Task: estimate the ωB97X-D3(BJ) result for the transition state of the gas-phase reaction Ti(N(CH3)2)4 + cyclo[CH2SiH2CH2SiH2] → Ti(CH2SiH2CH2SiH2N(CH3)2)(N(CH3)2)3 (singlet path; second reactant: a molecular model of a carbosilane ring of two Si; surface modeled: a low-k organosilicate) (remark: another of the model's groups binds in the highest saddle, which may lie too low).
Answer: abs(ν_imag) 155 cm-1, length of the additional Ti-Si bond between the two reactants 2.75 Å, Mayer bond order for the additional inter-reactant Ti-Si bond 0.25, length of the additional Ti-H bond between the two reactants 2.29 Å, Mayer bond order for the additional inter-reactant Ti-H bond 0.15 and Hirshfeld group charge Q of the atoms originating from the first reactant 0.13 e

Task: estimate the ωB97M-V//ωB97X-D3(BJ) result for gaseous Ag(PH3)⁻ (in loosely held pieces, anion of: (phosphine)silver).
Answer: spin multiplicity of the ground state 1

Q: What does rev-vdW-DF2 give for CH3CH2OH(ads) on Mo(110) (remark: this method missed its lab check)?
A: The adsorption energy (negative values indicate binding) is -0.92 eV and the formation energy (gas-phase references: CH4, H2O, H2) is 0.74 eV.

Task: estimate the GGA-PBEsol result for tetragonal P42/nmc Hf0.5Zr0.5O2 with Co substituting 6.25% of the cation sites and charge-compensating vacancies on 3.12% of the O sites (cell and ions relaxed to zero stress, single Hf15Zr15Co2O62 SQS cell) (remark: not checked against measurements).
Answer: average high-frequency dielectric constant ε∞ 5.39

Task: estimate the ωB97M-V/SMD//B3LYP-D4 result for the first transition state in the aqueous cleavage of the Si-Si bond of Si(SiH3)(OH)F-SiH3 (a cluster model of silicon) by water (3 further explicit waters, in pure water, associative path; at this point: Si-O forms and 2 H transfers).
Answer: Si-Si Wiberg bond order (bond to the leaving group) 0.91, IAO charge on the central Si atom 1.15 e, IAO charge on the leaving Si 0.30 e and WBI(Si–O, forming) 0.49

Task: estimate the transition-state theory on r2SCAN+rVV10 (no better than guessing on published processes) result for the initial uptake of MoCl5 after the inhibitor CF3COOH (100 Pa; a layer with a one-molecule gap in each cell wherever it stays) on bare Mo(110) surface versus an amorphous Si3N4 surface with 4.3 NH2 per nm² and 4.3 NH per nm² (precursor partial pressure 10 Pa) (remark: this method missed its lab check on sticking probabilities; first steps on ideal surfaces, not a film's selectivity; one patch of a glass that a learned potential made; the slab has a lower form; this approach missed its lab check on selectivity; uptake on Mo(110) is rough; uptake on Si3N4 is rough).
Answer: log10 of the uptake rate ratio of Mo(110) to Si3N4 at 250 °C 6.7

Task: estimate the r²SCAN result for Co at the Hf position in ordered Hf0.5Zr0.5O2 in Pc, no. 7 (spin state with total moment 3 μB for defect charge -2 and 2 μB for defect charge -3) (remark: the host also self-traps holes; such energies were too low in their lab check).
Answer: vertical emission energy for radiative hole capture at charge state -3 2.98 eV

Q: What does r2SCAN+rVV10 give for H2S on α-cristobalite SiO2(101) with 4.9 single silanols per nm² (non-dissociative adsorption, θ = 0.61 nm⁻²)?
A: The surface distortion energy is 0.08 eV, the adsorbate distortion energy is 0.00 eV, the interaction term of the adsorption energy, with adsorbate and surface in their deformed geometries is -0.49 eV, the adsorption energy contribution from nonlocal vdW correlation is -0.11 eV, the adsorption ΔZPE is 0.06 eV and the highest-frequency harmonic mode of the adsorbate is 2672 cm-1.

Q: What does ωB97M-V//ωB97X-D3(BJ) give for Mo(CO)(NH3) → Mo(NH3) + CO (gas phase) (remark: not checked against measurements; a ground state's spin is unsure)?
A: The dissociation energy at 0 K is 1.19 eV.

Task: estimate the scalar-relativistic LDA result for a free pair of neutral boron and palladium atoms (lowest potential curve found, separated-atom asymptote set to zero) (remark: not checked against measurements).
Answer: interatomic potential at 0.9 Å 49.52 eV, interatomic potential at 1 Å 26.40 eV, interatomic potential at 1.1 Å 13.02 eV, interatomic potential at 1.2 Å 5.120 eV, interatomic potential at 1.3 Å 0.392 eV and interatomic potential at 1.4 Å -2.413 eV

Q: What does rev-vdW-DF2//PBE0-D3(BJ) give for the gas-phase reaction CH3N(CH3)CHCHN(CH3)CH3 → CH3N(CH3)CCH + HN(CH3)2 (remark: not checked against measurements)?
A: The ΔHr(T = 298 K) is 168.0 kJ/mol.

Task: estimate the r2SCAN on r2SCAN+rVV10 geometries result for a C atom (bonded to 3 H and N; one of 6 alike) of intact adsorbed ZrCp(NMe2)3 on clean (100) surface of TiN (adsorbed at an areal density of 0.86/nm²).
Answer: ground-state QTAIM charge of C 0.42 e, Bader charge on C in the core-hole state, including the charge of the hole -0.76 e, number of electrons gained by the adsorbate on core-hole formation from Bader analysis, which overestimates the charge transfer 0.68 and CLS_max − CLS_min for C 1s over like atoms (initial state) 0.23 eV

Q: What does r2SCAN+rVV10 give for the reaction N-H* + Mo(NMe2)4 → N-Mo(NMe2)3* + HNMe2 (Mo(NMe2)4 = tetrakis(dimethylamido)molybdenum) at a full inhibitor layer of acetic acid (bound by AcOH + NH2* → C2H3O2* + NH3; 4.3 per nm²), less one molecule per cell, on amorphous Si3N4 with 4.3 NH2 and 4.3 NH per nm² (1.16 nm² cell) (remark: not checked against measurements; its edge-sharing tetrahedra may be unusually reactive; one patch of a glass that a learned potential made; the slab has a lower form)?
A: The transition-state energy relative to the separated reactants is 0.83 eV, the ETS − EIS, with the adsorbed state as initial state (IS) is 1.63 eV, the transition-state energy difference between the inhibited and uninhibited surfaces (inhibited − uninhibited, each at its best site) is 0.95 eV and the energy of the separated products relative to the separated reactants is -0.13 eV.

Task: estimate the transition-state theory on rev-vdW-DF2//r2SCAN+rVV10 result for the reaction [C4H12NSi]* + Hf(NMe2)4 → NMe2* + [C4H12NSi]Hf(NMe2)3* (Hf(NMe2)4 = tetrakis(dimethylamido)hafnium) at a full inhibitor layer of (dimethylamino)trimethylsilane (bound by SiMe3(NMe2) → SiC4H12N* + CH3*; 0.9 per nm²) on bare amorphous Al2O3 surface (supercell area 1.11 nm², p_gas = 10 Pa) (remark: not checked against measurements; a higher saddle may lie on the way; an unconfirmed saddle; one patch of a glass that a learned potential made; the product can fall back, so it assumes a further step that takes 1 s; with estimated vibrations).
Answer: common logarithm of the net per-site reaction rate in s⁻¹ at 150 °C, competition from other reactions ignored -10.5, common logarithm of the net per-site reaction rate in s⁻¹ at 250 °C, competition from other reactions ignored -11.9 and common logarithm of the net per-site reaction rate in s⁻¹ at 350 °C, competition from other reactions ignored -12.8

Q: What does r2SCAN with HSE06 band edges give for a F interstitial defect in periclase (MgO) (remark: a lower state may be missing; the guest may have taken a host atom's site; the host's gap may be too narrow; the carriers probably lie mostly on the host's atoms)?
A: The transition level (+/−) above Ev is 2.95 eV and the transition level (+/−) below Ec is 3.59 eV.

Task: estimate the ωB97M-V//ωB97X-D3(BJ) result for the gas-phase dissociation RhOI2⁻ → RhOI + I⁻ (remark: not checked against measurements; unsure, as CCSD(T) disagrees).
Answer: reaction energy for dissociation at 0 K 2.41 eV